DFT results

When orthorhombic ordered Mg$_{0.75}$Zn$_{0.25}$Se$_{0.25}$S$_{0.5}$Te$_{0.25}$ (#25) (ordered Pmm2 structure with 29% unlike-atom pairs) is calculated with Hartree-Fock (remark: doubtful: it includes the strain energy of another functional's geometry), the energy relative to the Pmm2 order with 57% unlike pairs is -3.668 meV/atom.
When orthorhombic ReTiV$_2$S$_8$ (#25) (ordered Pmm2 structure with 0% unlike-atom pairs) is calculated with BEEF-vdW (remark: doubtful: it includes the strain energy of another functional's geometry), the energy relative to the Pmm2 order with 57% unlike pairs is 3.420 meV/atom.